Calculated properties

the reaction MoHCp(CO)3* + O* → MoHCp(CO)2* + CO2* on Mo(110); RPBE//rev-vdW-DF2 (remark: only an estimate, as no saddle converged); barrier height from the separately adsorbed reactants: 1.74 eV
the reaction cyclo[C(C(CH2)(CH3))CHCHC(CH3)(O)CHCH]* + O* → cyclo[C(C(CH)(CH3))CHCHC(CH3)(O)CHCH]* + OH* on Ru(10-11); RPBE//rev-vdW-DF2; barrier height from the separately adsorbed reactants: 1.60 eV